Computed values

At the DFT-r2SCAN level, the (001) surface plane of Ge(TeO$_3$)$_2$ (P2$_1$/c) (outermost layer a half layer of O, subsurface a half layer of Ge, a half layer of O and O) shows a surface energy of 0.86 J/m².
According to r2SCAN+rVV10, the (010) surface plane of BaAu$_2$SnS$_4$ (C222$_1$) (outermost layer Ba, subsurface 2 S) has a surface energy of 0.49 J/m².
At the DFT-r2SCAN level, the (011) surface plane of NdGeSi (Imma) (outermost layer Nd, subsurface Si) shows a surface energy of 0.93 J/m².
According to DFT-r2SCAN, the (110) surface plane of epsilon-Cu$_3$Sn (Cmcm) (outermost layer a half layer of Cu, subsurface Cu (out of CuSn), CuSn, 2 Cu, Sn (out of CuSn), a half layer of Cu and CuSn) has a surface energy of 1.11 J/m².
At the DFT-r2SCAN level, the (010) surface plane of ScTaO$_4$ (scandium orthotantalate) (Pnc2) (outermost layer O, subsurface O and ScTa) shows a surface energy of 1.85 J/m².
According to DFT-r2SCAN, the (001) surface of HfCoSi (Pnma) (ending in Co over Si) has a surface energy of 2.50 J/m².
At the DFT-r2SCAN level, the (331) surface plane of beta-lead difluoride (outermost layer F, subsurface Pb) shows a surface energy of 0.28 J/m².
At the DFT-r2SCAN level, the (101) surface plane of Sr$_7$GeN$_6$ (Pbcn) (outermost layer Sr, subsurface Sr and SrN) shows a surface energy of 0.95 J/m².
According to r2SCAN+rVV10, the (001) surface plane of Ba$_2$Cd$_2$Sb$_3$ (C2/m) (outermost layer Ba, subsurface Sb) has a surface energy of 0.72 J/m².
At the DFT-r2SCAN level, the (011) surface plane of Gd$_2$Cu(SO$_4$)$_2$(TeO$_3$)$_2$ (P$\bar{1}$) (outermost layer a half layer of O, subsurface O, a half layer of S, O, a half layer of O and Gd) shows a surface energy of 0.49 J/m².
At the DFT-r2SCAN level, a (010)-oriented Ba₄ErO₁₂Ru₃ surface (Cm) (terminated by a half layer of O, with a half layer of O and Ba₄ErRu₃O₄ beneath) shows a surface energy of 1.30 J/m².
At the DFT-r2SCAN level, the (010) surface plane of Ho$_2$Al$_3$Si$_2$ (C2/m) (outermost layer Ho$_2$Al$_3$Si$_2$, subsurface Ho$_2$Al$_3$Si$_2$) shows a surface energy of 1.37 J/m².
At the r2SCAN+rVV10 level, the (110) surface plane of ScTeSe$_4$ (C2/m) (outermost layer a half layer of Te, subsurface Se) shows a surface energy of 0.21 J/m².
According to DFT-r2SCAN, the (011) surface plane of LaB$_2$O$_4$Cl (P$\bar{1}$) (outermost layer O, subsurface BO) has a surface energy of 0.52 J/m².
At the DFT-r2SCAN level, the (100) surface of Ti5Si2P2 (Cmce) (ending in P over 2 Ti) shows a surface energy of 1.34 J/m².
According to DFT-r2SCAN, the (010) surface plane of τ7-Fe$_2$Al$_3$Si$_3$ (outermost layer Al, subsurface Fe$_4$Al$_4$Si$_6$) has a surface energy of 1.52 J/m².
At the DFT-r2SCAN level, the (201) surface plane of BaAu$_3$Ge (P4/nmm) (outermost layer Ge, subsurface Au) shows a surface energy of 0.55 J/m².
At the r2SCAN+rVV10 level, the (110) surface plane of Sn$_2$WO$_5$ (P2$_1$/c) (outermost layer SnO, subsurface O, a half layer of Sn$_2$O$_2$ and SnWO) shows a surface energy of 0.29 J/m².
According to DFT-r2SCAN, the (010) surface plane of YBiO$_4$ (P2/c) (outermost layer 2 O, subsurface Y) has a surface energy of 1.04 J/m².
According to DFT-r2SCAN, the (100) surface of BaSiO3 (P212121) (ending in SiO over Ba2O4) has a surface energy of 1.03 J/m².
At the r2SCAN+rVV10 level, the (001) surface plane of BaSc$_2$Bi$_2$S (P4/mmm) (outermost layer a half layer of Ba, subsurface Bi) shows a surface energy of 0.52 J/m².
According to DFT-r2SCAN, the (101) surface plane of LaMg$_4$Co (Pmma) (outermost layer a half layer of Mg, subsurface La) has a surface energy of 0.82 J/m².
At the DFT-r2SCAN level, the (10-11) surface of La2Si3O9 (P63/m) (ending in SiO over O) shows a surface energy of 1.12 J/m².
According to DFT-r2SCAN, the (010) surface plane of α-YDS (outermost layer O (out of 3 O), subsurface O, 2 O (out of 3 O) and Si) has a surface energy of 0.94 J/m².